{"formula": "initially bare Si(100), with buckled dimers (p(2×2)), then modified (added Br: 1.7 per nm²)", "case": "recoil ejection of SiBr from the surface, kick along the outward normal to the group SiBr as a whole, which has 3 Si-Si bonds to the surface and whose Si lies 2.08 Å below the highest atom, 1.18 nm² cell at 0 K, one trajectory after a recoil of 16.93 eV", "xc": "r2SCAN molecular dynamics", "largest displacement in the slab (as the SiBr comes clear) [Å]": 0.52}
{"formula": "rearranged amorphous Si3N4 with NH2 and NH, then modified by adding 5.2 HF per nm²", "case": "recoil ejection of SiF(NH2)2 from the surface, single trajectory, recoil energy 11.61 eV, whole SiF(NH2)2 group kicked along the outward surface normal, 1 Si–N bond to the surface, group's Si atom 1.87 Å below the topmost atom, 1.16 nm² cell, 0 K", "xc": "r2SCAN molecular dynamics", "remark": "a learned potential made the glass", "largest displacement in the slab (as the SiF(NH2)2 comes clear) [Å]": 1.81}
{"formula": "monolayer of MoS2, then modified (added Cl: 8.6 per nm²)", "case": "recoil ejection of MoCl5 from the surface, kick along the outward normal to the group MoCl5 as a whole, which has 1 Mo-S bond to the surface and whose Mo lies 1.66 Å below the highest atom, 1.40 nm² cell at 0 K, one trajectory after a recoil of 1.24 eV", "xc": "r2SCAN molecular dynamics", "largest displacement in the slab (as the MoCl5 comes clear) [Å]": 0.67}
{"formula": "TiN(100) with each replaced N exchanged for 3 Cl, 2.8 per nm², starting from the bare surface", "case": "recoil ejection of TiCl from the surface, 10.74 eV recoil along the outward surface normal applied to TiCl as a unit, bridging ligands included, 1 Ti-N, 3 Ti-Cl and 1 Cl-Ti surface bonds, Ti 0.48 Å beneath the topmost atom, 0.71 nm² supercell, T = 0 K, single MD trajectory", "xc": "r2SCAN molecular dynamics", "largest displacement in the slab (as the TiCl comes clear) [Å]": 1.08}
{"formula": "α-Al2O3(1-102) fluorinated with 8.2 nm⁻² terminal F and 8.2 nm⁻² bridging F", "case": "recoil ejection of AlF3 from the surface, AlF3 (bridging ligands included) given a 9.952 eV kick normal to and out of the surface, 3 Al-O and 4 F-Al bonds to the surface, Al lying 1.57 Å below the top atom, 1.22 nm² lateral cell, 0 K, one MD run", "xc": "r2SCAN molecular dynamics", "remark": "may be off, as the trajectory didn't conserve energy well", "largest displacement in the slab (as the AlF3 comes clear) [Å]": 1.47}